transition-state theory on optB88-vdW//r²SCAN+rVV10 run on bare Ir(111), reaction BuSH → C4H9S* + H* (by C-H scission; BuSH = butanethiol), 1.02 nm² cell, gas at 10 Pa (remark: r2SCAN+rVV10 missed its lab check on sticking probabilities; with estimated vibrations) finished: log10(k/s⁻¹) from the adsorbed state at 250 °C = 5.5
r²SCAN+rVV10 run on bulk Ru (P63/mmc), etch reaction Ru(s) + 2 CO(g) → Ru(CO)2(g) finished: ΔE_rxn per atom removed (overall reaction) = 2.22 eV
rev-vdW-DF2 run on α-cristobalite SiO2(101) with 4.9 single silanols per nm², band of the bend of OH bonded to Si (the 3rd highest in wavenumber of 3 such; 3 modes per cell) at the reacting site before the step Hf-O-H* + ZrCl4 → Hf-O-ZrCl3* + HCl (earlier: HfCl4 binds at O-H and loses Cl as HCl, then H2O replaces the grafted group's Cl with OH, releasing HCl (three times)), 1.6 nm² cell (remark: not checked against measurements; less sure, as it couples to atoms that were held) finished: IR intensity per cell from the dynamic dipole normal to the surface = 77 km/mol
r²SCAN+rVV10//PBE0-D3(BJ) run on gas-phase reaction Zr(CH3)2Cp2 → Zr(CH2)Cp2 + CH4 (remark: not checked against measurements) finished: ΔH_rxn at 298 K = 150.2 kJ/mol
scalar-relativistic ωB97M-V run on isolated neutral Be–Ar diatomic system, ΔE = E_pair − ΣE_atom, lowest electronic state identified (remark: not checked against measurements) finished: E_int at R = 0.7 Å = 98.64 eV, E_int at R = 0.8 Å = 66.93 eV, E_int at R = 0.9 Å = 44.68 eV, E_int at R = 1 Å = 29.43 eV, E_int at R = 1.1 Å = 19.35 eV, E_int at R = 1.2 Å = 12.84 eV
ωB97M-V//ωB97X-D3(BJ) run on gas-phase dissociation Zr(iPr)(OMe)3⁺ → Zr(iPr)(OMe)2⁺ (rearranged) + OCH3 (remark: not checked against measurements) finished: 0 K dissociation energy = 3.36 eV
RPBE on rescaled rev-vdW-DF2 geometries run on layer of atomic O on the Rh(100) surface, θ_O = 10.4 atoms/nm² (remark: the same calculation in rev-vdW-DF2 missed its lab check on pure metals; the layer reconstructs the surface, and other reconstructions may be lower) finished: mean adsorption energy per O atom (O taken from gaseous H2O minus H2, negative if exothermic) = 0.98 eV
rev-vdW-DF2 run on BuPO3H2 adsorbed on bare Cu(111), coverage 0.67 × 10¹⁴ cm⁻², molecular state (remark: the same calculation in r2SCAN+rVV10 missed its lab check) finished: adsorption energy, defined as E(adsorbate/surface) − E(surface) − E(free adsorbate) = -1.05 eV